Formula  Method  Remark  Result
Ir(111) on Ca-ended CaSnO3(010) (orthorhombic perovskite structure)  r2SCAN+rVV10  this method failed a lab check: a work of adhesion's change between two substrates  interface separation energy 1.19 J m-2; work of adhesion (limited to the metal's work of cohesion) 1.19 J m-2; Young contact angle θY 126 deg
cubic SrZrO₃(100) deposited on HfPdSn(100)  r2SCAN+rVV10 with HSE06 band edges  -  band offset VBM(SrZrO₃) − VBM(HfPdSn) -3.27 eV; band offset CBM(SrZrO₃) − CBM(HfPdSn) 0.997 eV
LuPd(111) on top of BiSe₂(100)  r2SCAN+rVV10  -  smallest cross-interface atomic separation 2.64 Å; potential step due to the interface dipole -2.31 eV
PrN(100) deposited on Si(100)  r2SCAN+rVV10 with HSE06 band edges  4f levels left out  band offset VBM(PrN) − VBM(Si) -0.394 eV; band offset CBM(PrN) − CBM(Si) -1.09 eV